Calculated properties

At the HSE level, the (010) surface of Mg2Cd3S2Se3 (space group Cm) (8.4 Å film) shows a ⟨d$_{NN}$⟩ of 2.489 Å, a film thickness measured between the outermost atomic centers of 6.980 Å and a shortest interatomic distance of 2.369 Å. At the HSE level, a (11$\bar{2}$0)-oriented surface of Be$_{2}$MgP$_{2}$ (space group P$\bar{3}$m1) (12.7-Å-thick slab) shows a ⟨d$_{NN}$⟩ of 2.252 Å, a film thickness measured between the outermost atomic centers of 11.10 Å and a shortest interatomic distance of 2.107 Å. At the r²SCAN level, a (110)-oriented surface of CaMgY$_{2}$ (space group P4/mmm) (7.9-Å-thick slab) shows a ⟨d$_{NN}$⟩ of 3.326 Å, a film thickness measured between the outermost atomic centers of 5.556 Å and a shortest interatomic distance of 3.106 Å. According to r²SCAN, a (100)-oriented surface of Au$_{5}$BiS$_{4}$ (space group P$\bar{1}$) (8.1-Å-thick slab) has a ⟨d$_{NN}$⟩ of 2.331 Å, a film thickness measured between the outermost atomic centers of 9.002 Å and a shortest interatomic distance of 2.282 Å.